Calculated properties

monoclinic Mg2AlGaS5 in C2/m; HSE06+D3(BJ); calculated bandgap: 2.59 eV
tetragonal Sc3CoZn2 in P4/mmm, (110) slab, 4.5 Å film; BEEF-vdW; calculated bandgap: 0.00 eV
Ag2ZnAsSe4 in I-4; DFT (LDA); calculated bandgap: 0.00 eV
Pb2Sn2Te3Se in Cm; PBE0; calculated bandgap: 1.32 eV